PBE gives a (101)-oriented surface of tetragonal CoNiSi4 (P4/mmm, No. 123) (6.2 Å thick film) a work function of 4.95 eV. r2SCAN predicts that a (100)-oriented surface of tetragonal YCuAs2 (P4/nmm, No. 129) (5.8 Å thick film) has a work function of 4.44 eV. AM05 gives Zr2Rh (I4/mcm) a density of states within about 0.4 eV of the Fermi level of 1.266 states/eV per atom. PET-OMat-S+D3(BJ) (machine-learned potential) predicts that neutral phosphorus on the indium site (PIn) in zinc-blende indium phosphide (F-43m, No. 216) (indium-rich, 32 atoms/cell) has a defect formation energy of 2.35 eV. PBE+D3(BJ) predicts that a two-dimensional (2D) nanosheet of rhombohedral ordered In0.5Ga0.5Se (R3m, No. 160) (3-layer slab) (remark: doubtful) has an electron affinity of 4.33 eV. PBEsol+D3(BJ) predicts that trigonal ordered In0.5Ga0.5N (P3m1, No. 156) has a computed gap between filled and empty levels of 0.102 eV. r2SCAN gives tantalum on the hafnium site (TaHf) in a sheet of ordered Hf0.5Zr0.5S2 (doped with 16.7% tantalum) a height between the outermost atoms of 2.911 Å, a mean distance from the doped site to its 6 nearest neighbours of 2.472 Å and a change in area per atom of -1.422 %. MACE-MPA-0 (machine-learned potential) predicts that orthorhombic Ti2N2S (Cmc2_1, No. 36) has a shear modulus (Hill average) of 17.20 GPa, a Young's modulus (Hill average) of 40.48 GPa and a highest zone-centre vibration of the computed cell of 643.6 cm⁻¹.